r²SCAN ΔSCF on r²SCAN+rVV10 geometries run on Ru(0001), with a quarter layer of O in hcp hollows (2×2), C atom (bonded to F, and to 3 Ru of the surface) of intact adsorbed CF, coverage 0.99 per nm² (remark: its lab check passed, but had no case like this; at best metastable, as a reacted form is lower) finished: C 1s core-level binding energy relative to EF (calibrated against one experimental peak) = 284.92 eV
PBEsol ΔSCF on r²SCAN+rVV10 geometries run on (101) face of alpha-cristobalite SiO2 carrying 4.9 hydroxyls per square nanometre as single silanols, C atom (in C12H21O5Ti; bonded to O and 3 C; one of 2 alike) of the adsorbed product of the step O-Ti(C5Me5)(OMe)2* + O3 → O-Ti(OMe)2(C5Me5O3)* (earlier: Ti(C5Me5)(OMe)3 binds at O-H and loses OMe as MeOH), surface coverage 0.61 nm⁻² (remark: its lab check passed, but had no case like this; the product may have lower forms) finished: BE(C 1s) relative to E_vac of the surface prior to adsorption (single-line experimental calibration) = 291.93 eV
HSE06 ΔSCF on r²SCAN+rVV10 geometries run on ZnO(0001) (wurtzite, hydroxylated, 5.6 bridging OH/nm²), C atom (in C4H12InN2; bonded to 3 H and N; C-N 1.44 Å; one of 2 alike) of the adsorbed product of the step O-H* + In(NMe2)3 → O-In(NMe2)2* + HNMe2, surface coverage 0.92 nm⁻² (remark: its lab check passed, but had no case like this; the slab has an unscreened polarization field; the slab's own field lowers the top's lines by roughly 0.2 eV against the substrate's; the product may have lower forms) finished: BE(C 1s) relative to E_vac of the surface prior to adsorption (single-line experimental calibration) = 288.40 eV
HSE06 ΔSCF on r²SCAN+rVV10 geometries run on clean (10-10) surface of AlN, C atom (in C4H10Al; bonded to 2 H, C and Al) of reacted AlEt3 (split into C4H10Al (on Al and N) and C2H5 (on Al)), surface coverage 1.08 nm⁻² (remark: its lab check passed, but had no case like this; other products may be lower) finished: BE(C 1s) relative to E_vac of the surface prior to adsorption (single-line experimental calibration) = 289.05 eV